Simulation summary

diamond cubic silicon [Fd-3m], Au on a lattice site neighboring Ge on a lattice site, net spin moment: 2 μB for charge +1, 3 μB for charge 0; HISS (remark: the spin is unsure; such values missed their lab check); emission FWHM at 0 K for electron capture in charge state +1 0.11 eV; photoluminescence linewidth at 0 K for recombination of a valence-band hole with the defect in charge state 0 0.11 eV
zinc-blende Si0.5Ge0.5, B incorporated on the Si sublattice neighboring a missing Si atom, ordered-alloy cell, N↑ − N↓ equivalent to 0 μB with defect charge +1 and 1 μB with defect charge 0; HISS (remark: the same atoms are lower as another defect; such values missed their lab check); emission FWHM at 0 K for electron capture in charge state +1 0.06 eV; photoluminescence linewidth at 0 K for recombination of a valence-band hole with the defect in charge state 0 0.09 eV
monoclinic HfO2 [P21/c], vacancy of O next to interstitial H, on the O site with 3 Hf neighbours at a mean 2.08 Å, net spin 1 μB at charge +2 and 0 μB at charge +1, in a metastable form at charge +1; HISS (remark: one charge is never the lowest (negative U); the pair isn't bound at some charges; such values missed their lab check); emission FWHM at 0 K for electron capture in charge state +2 0.48 eV
4H-silicon carbide, Sc incorporated on the Si sublattice neighboring a H interstitial, Si k-site, spin moment 1 μB at q = -1, 0 μB at q = -2, not the ground-state structure at q = -1 but a metastable one; r²SCAN (remark: one charge is never the lowest (negative U); such values missed their lab check); emission FWHM at 0 K for electron capture in charge state -1 0.43 eV; photoluminescence linewidth at 0 K for recombination of a valence-band hole with the defect in charge state -2 0.30 eV
wurtzite gallium(III) nitride [P63mc], Li incorporated on the Ga sublattice neighboring a F interstitial, net spin moment: 1 μB for charge -2, 0 μB for charge -3; DD-r2SCAN (remark: the pair isn't bound at some charges; such values missed their lab check); photoluminescence linewidth at 0 K for recombination of a valence-band hole with the defect in charge state -3 0.45 eV
beta-silicon nitride [P63/m], P incorporated on the Si sublattice neighboring a missing N atom, N site with Si coordination number 3 and average bond distance 1.74 Å, supercell moment 1 μB for charge -1, 0 μB for charge -2; DD-r2SCAN (remark: one charge is never the lowest (negative U); such values missed their lab check); emission FWHM at 0 K for electron capture in charge state -1 0.51 eV; photoluminescence linewidth at 0 K for recombination of a valence-band hole with the defect in charge state -2 0.49 eV
alpha-quartz silicon dioxide, Al incorporated on the Si sublattice neighboring a missing O atom, net spin moment: 1 μB for charge 0, 0 μB for charge -1; HSE (remark: one charge is never the lowest (negative U); such values missed their lab check); emission FWHM at 0 K for electron capture in charge state 0 0.79 eV; photoluminescence linewidth at 0 K for recombination of a valence-band hole with the defect in charge state -1 0.70 eV
C (carbon) [Fd-3m], Ge on a lattice site neighboring Mg on a lattice site, net spin moment: 1 μB for charge +1, 0 μB for charge 0; HISS (remark: it has rearranged away from the named sites; such values missed their lab check); emission FWHM at 0 K for electron capture in charge state +1 0.34 eV; photoluminescence linewidth at 0 K for recombination of a valence-band hole with the defect in charge state 0 0.19 eV
monoclinic ZrO2 [P21/c], Pd on Zr's site, net spin 2 μB at charge +2 and 1 μB at charge +1, in a metastable form at charge +1; DD-r2SCAN (remark: the same atoms are lower as another defect; such values missed their lab check); emission FWHM at 0 K for electron capture in charge state +2 0.47 eV
alpha-aluminum oxide, Cu incorporated on the Al sublattice, net spin moment: 1 μB for charge +1, 2 μB for charge 0; DD-r2SCAN (remark: such values missed their lab check); emission FWHM at 0 K for electron capture in charge state +1 0.76 eV
ordered Hf0.5Zr0.5O2 [Pc], missing Hf atom, net spin moment: 1 μB for charge -1, 0 μB for charge -2; r²SCAN (remark: such values missed their lab check); emission FWHM at 0 K for electron capture in charge state -1 0.59 eV
wurtzite ZnO [P63mc], Mo on Zn's site, net spin 0 μB at charge +4 and 1 μB at charge +3; HISS (remark: an unsure charge correction; such values missed their lab check); emission FWHM at 0 K for electron capture in charge state +4 0.50 eV
cubic yttria [Ia-3], Si incorporated on the Y sublattice, 6-coordinate Y site, mean Y–O bond length 2.28 Å, spin-only moments 1 μB (charge 0) and 0 μB (charge -1), charge 0 in a higher-lying local minimum; DD-r2SCAN (remark: it has rearranged away from the named sites; one charge is never the lowest (negative U); the host also self-traps holes; such values missed their lab check); photoluminescence linewidth at 0 K for recombination of a valence-band hole with the defect in charge state -1 0.63 eV
wurtzite AlN [P63mc], Pd on Al's site, net spin 2 μB at charge +1 and 3 μB at charge 0; HISS (remark: such values missed their lab check); emission FWHM at 0 K for electron capture in charge state +1 0.51 eV; photoluminescence linewidth at 0 K for recombination of a valence-band hole with the defect in charge state 0 0.46 eV